Simulation summary

LuAgGe in P-62m, (10-10) surface
functional: r2SCAN
surface energy σ: 1.5 J m⁻²